| crystal | symmetry | theory | remark | enthalpy of formation [eV/atom] |
|---|---|---|---|---|
| LiLaNI | R3m | AM05 | - | -1.33 |
| Pd2CuGa | P4/mmm | GGA-PBEsol | - | -0.50 |
| Ag2CdSnTe4 | I-42m | GGA-PBEsol | - | -0.15 |
| Rh8CoNi | P2/m | PET-OMat-S (machine-learned potential) | - | 0.03 |
| Nb3Se2Te4 | P3m1 | optB88-vdW | - | -0.59 |
| CaPdZnGa2 | I-4m2 | LDA | - | -0.56 |
| Rh2Ni4AlGe5 | I4/mmm | optB88-vdW | doubtful: it includes the strain energy of another functional's geometry | -0.17 |
| Na2H6PtO6 | P-3 | MACE-MPA-0+D3(BJ) (machine-learned potential) | - | -1.31 |